Computed values

When Ga_{Si} in BeSb₂Si in I4̄2d, No. 122 is calculated with a hydrogen-like model (on r²SCAN's band mass) (remark: a hydrogen-like estimate), the Ga acceptor level above the valence band maximum is 0.03 eV and the deepest defect level measured from the nearest band edge is 0.03 eV.